Computed values

cubic Li₂CdSn in F4̄3m by DFT (r2SCAN) => bulk elastic modulus 44 GPa
tetragonal Ti₂NbMo₅ in P4/mmm by PET-OMAD-S (machine-learned potential) => bulk elastic modulus 196 GPa
TeAsCl in P3m1 by r2SCAN+D3(BJ) => bulk elastic modulus 32 GPa
YInS2 in R-3m by PET-MAD-S 1.6 (machine-learned potential) => bulk elastic modulus 50 GPa
Nb3MnFe2 in P4/mmm by DFT-PBEsol => bulk elastic modulus 225 GPa
cubic Ca₆SnSiNF in F4̄3m by DFT (LDA) => bulk elastic modulus 59 GPa
tetragonal MgNi₂B₂ in I4/mmm by DFT (r2SCAN) => bulk elastic modulus 195 GPa
Sn3HfO8 in C222 by DFT (r2SCAN) => bulk elastic modulus 174 GPa
trigonal NaAlTe₂ in P3̄m1 by DFT (r2SCAN) => bulk elastic modulus 39 GPa
rhombohedral B₂AsSb in R3m, lattice fixed to that of B₂PSb by PET-OMAD-S (machine-learned potential) => bulk elastic modulus 154 GPa
Ba2Pd3P3 in Immm by DFT-PBEsol => bulk elastic modulus 96 GPa
Ni2Co3Ga in Cmmm by PET-OMat-S (machine-learned potential) => bulk elastic modulus 174 GPa
orthorhombic Cu₃NiSe₂S₂ in Cmm2 by PET-OMat-S (machine-learned potential) => bulk elastic modulus 29 GPa
wurtzite CdTe in P6₃mc by PET-OMat-S+D3(BJ) (machine-learned potential) => bulk elastic modulus 41 GPa [measured: CdTe (4-coordinated): bulk modulus 42 GPa]
tetragonal Ag₈Ga in I4/mmm by GFN1-xTB (tight binding) => bulk elastic modulus 98 GPa
tetragonal Na₂InAlS₄ in I4̄ by DFT-PBEsol => bulk elastic modulus 32 GPa
cubic LiNbRhGa in F4̄3m by DFT (r2SCAN) => bulk elastic modulus 165 GPa
tetragonal Ir₈Ni in I4/mmm by GFN1-xTB (tight binding) => bulk elastic modulus 167 GPa
CaZnOS in P63mc by PBEsol+D3(BJ) => bulk elastic modulus 88 GPa
tetragonal TaPt₂Ni in I4̄m2 by EAM (force field) => bulk elastic modulus 227 GPa
K5PtAgO2 in P4/mmm by DFT-PBEsol => bulk elastic modulus 23 GPa
monoclinic ZnSiPBi in Cc by DFT (r2SCAN) => bulk elastic modulus 66 GPa
In6AlAs2Bi5 in Cm by SevenNet-0 (machine-learned potential) => bulk elastic modulus 34 GPa
tetragonal CaCo₂AsP in I4mm by MACE-MPA-0 (machine-learned potential) (remark: doubtful: it relaxed to a cell whose proportions differ from the given one's by over 8%) => bulk elastic modulus 60 GPa
Ba2Pt4CuGe3 in P-4m2 by PET-MAD-S 1.6 (machine-learned potential) => bulk elastic modulus 97 GPa
orthorhombic Y₄BSeS₂ in Imma, ordered Imma structure with 62% unlike-atom pairs by PET-MAD-S 1.6 (machine-learned potential) => bulk elastic modulus 85 GPa
rhombohedral Rh₃Al₃Si in R3̄m by hybrid DFT (HSE06) => bulk elastic modulus 189 GPa
delafossite CuScO2 in R-3m by B3LYP => bulk elastic modulus 140 GPa
orthorhombic MnFe₂Si₃ in Cmmm, lattice fixed to that of MnFe₂Ge₃ by DFT-PBEsol => bulk elastic modulus 125 GPa
HfSnS4 in P-4m2 by PET-OMat-S (machine-learned potential) => bulk elastic modulus 40 GPa
tetragonal CaNb₂In₄ in I4/mmm by DFT-PBEsol => bulk elastic modulus 94 GPa
TiIr7 in Fm-3m by DFT (r2SCAN) => bulk elastic modulus 350 GPa